Simulation summary

1. oxygen vacancy with 2 incorporated hydrogen atoms near the interface of amorphous SiO$_{2}$ on amorphous InGaZnO$_{4}$, at a depth of 5.6 Å in amorphous SiO$_{2}$ from interface 2: r²SCAN (remark: one site in one model; the passivant doesn't stay bonded at the defect; binding against interstitial H probably comes from the glass's unlike sites, not an attraction; includes a wider rearrangement of the stack; an unsure charge correction; its depth differs with its charge; not checked against measurements) E$_{b}$ (positive = bound) vs. 2 isolated interstitial H atoms 4.1 Å into a-SiO$_{2}$, E$_{F}$ at midgap of a-InGaZnO$_{4}$ 1.82 eV